{"compound": "α-cristobalite SiO₂(101) with a single-silanol density of 4.9 nm⁻²", "system": "band of the antisymmetric Si-O stretch of O bonded to two Si (one mode per cell) at the reacting site after the step O-H* + Si(nPr)(OMe)3 → O-Si(OMe)3* + C3H8, 1.6 nm² cell", "method": "r2SCAN+rVV10", "remark": "the product may have lower forms", "mean length of the stretching bonds [Å]": 1.612, "Cartesian force constant between the bond's two atoms (along the bond) [eV/Å²]": 26.8}
{"compound": "(0001)-oriented β-Si₃N₄ with 6.0 NH₂ and 6.0 NH surface species per nm²", "system": "band of the Hf-N stretch of NH2 bonded to Hf (the lower in wavenumber of 2 such; one mode per cell) at the reacting site after the step N-HfCl2(NH2)* + NH3 → N-HfCl(NH2)2* + HCl (earlier: HfCl4 binds at N-H and loses Cl as HCl, then NH3 replaces the grafted group's Cl with NH2, releasing HCl), 1.5 nm² cell", "method": "r2SCAN+rVV10", "remark": "the product may have lower forms", "mean length of the stretching bonds [Å]": 2.134, "Cartesian force constant between the bond's two atoms (along the bond) [eV/Å²]": 10.1}
{"compound": "Mo(110)-(2×1)-O with O in threefold hollows at half-monolayer coverage", "system": "band of the Mo-O stretch of OH bonded to three Mo (one mode per cell) at the reacting site after the step H2O → OH* + H* (H2O dissociates at a bond to H), 1.1 nm² cell", "method": "PBEsol", "remark": "the product may have lower forms", "mean length of the stretching bonds [Å]": 2.183}
{"compound": "pristine Ru(0001) slab", "system": "band of the N-C stretch of CH3 bonded to N (mixed with the N-C stretch of CH2 bonded to N and Ru; one mode per cell) at the reacting site after the step NMe2* → MeN=CH2* + H* (earlier: NMe2 is adsorbed alone), 1.0 nm² cell", "method": "rev-vdW-DF2", "remark": "the product may have lower forms", "mean length of the stretching bonds [Å]": 1.467}
{"compound": "amorphous InGaZnO₄ with a surface OH density of 6.9 nm⁻²", "system": "band of the O-H stretch of weakly hydrogen-bonded OH bonded to Ga and In (one mode per cell) at the reacting site after the step O-H* + O-Si(SiCl3)Cl2* → (O)2Si(SiCl3)Cl* + HCl (earlier: Si2Cl6 binds at O-H and loses Cl as HCl; SiCl3 = trichlorosilyl), 1.2 nm² cell", "method": "PBEsol", "remark": "one small patch, and a learned potential made the glass; another conformer than in r2SCAN+rVV10; the product may have lower forms", "mean length of the stretching bonds [Å]": 0.977}
{"compound": "OH-covered monoclinic HfO₂(1̄11) (2.3 terminal OH nm⁻², 2.3 bridging OH nm⁻²)", "system": "band of the antisymmetric Si-Cl stretch of Cl bonded to Hf and Si (one mode per cell) at the reacting site after the step O-H* + Si(nPr)Cl3 → O-Si(nPr)Cl2* + HCl, 1.3 nm² cell", "method": "r2SCAN+rVV10", "remark": "the product may have lower forms", "mean length of the stretching bonds [Å]": 2.260, "Cartesian force constant between the bond's two atoms (along the bond) [eV/Å²]": 2.8, "share of the named motion in the band [%]": 32}
{"compound": "Si(100)-(2×1):H,NH₂ (one of each per dimer, NH₂ at the same end of every dimer in a row)", "system": "band of the Hf-N stretch of N bonded to two C and Hf (mixed with the motion of the slab's own bonds; the lower in wavenumber of 2 such; one mode per cell) at the reacting site after the step N-H* + Hf(NEtMe)4 → N-Hf(NEtMe)3* + HNEtMe, 1.2 nm² cell", "method": "PBEsol", "remark": "the product may have lower forms", "mean length of the stretching bonds [Å]": 2.066}
{"compound": "hydroxylated α-Al₂O₃(0001) surface with 15.3 bridging OH groups per nm²", "system": "band of the antisymmetric C-H stretch of CH3 bonded to C (2 modes per cell) at the reacting site after the step O-H* + Ru(EtCp)2 → O-Ru(EtCp)* + EtCpH, 1.4 nm² cell", "method": "rev-vdW-DF2", "remark": "the product may have lower forms", "mean length of the stretching bonds [Å]": 1.102}